Computed values

r2SCAN meta-GGA predicts that La12Ni6Ga (Im-3, no. 204) has a modulus of rigidity of 12 GPa and a tensile modulus of 32 GPa.
r2SCAN meta-GGA predicts that Hf3Co2Si3 (Cmcm, no. 63) (without spin polarization) has a modulus of rigidity of 113 GPa and a tensile modulus of 282 GPa.
r2SCAN meta-GGA gives Ag2MgGeO4 (I-4, no. 82) a modulus of rigidity of 12 GPa and a tensile modulus of 35 GPa.
r2SCAN+U+rVV10 gives Cu7V6O19 (P-1, no. 2) a modulus of rigidity of 33 GPa and a tensile modulus of 91 GPa.
r2SCAN meta-GGA gives Rb2W2O7 (P2_1/c, no. 14) a modulus of rigidity of 33 GPa and a tensile modulus of 82 GPa.
r2SCAN+rVV10 predicts that breyite (CaSiO3) has a modulus of rigidity of 46 GPa and a tensile modulus of 117 GPa.
r2SCAN meta-GGA gives Hf2Ta2Al3 (P6/mmm, no. 191) a modulus of rigidity of 103 GPa and a tensile modulus of 252 GPa.
r2SCAN meta-GGA gives HfTiC2 (R-3m, no. 166) a modulus of rigidity of 189 GPa and a tensile modulus of 452 GPa.
r2SCAN meta-GGA predicts that Rb2B12H12 (Fm-3, no. 202) has a modulus of rigidity of 6 GPa and a tensile modulus of 16 GPa.
r2SCAN meta-GGA gives ThNi5P2 (Immm, no. 71) a modulus of rigidity of 69 GPa and a tensile modulus of 183 GPa.
r2SCAN+rVV10 predicts that Ba2CdAs2 (Cmc2_1, no. 36) has a modulus of rigidity of 23 GPa and a tensile modulus of 58 GPa.
r2SCAN meta-GGA gives Ti8C5 (R-3m, no. 166) a modulus of rigidity of 122 GPa and a tensile modulus of 298 GPa.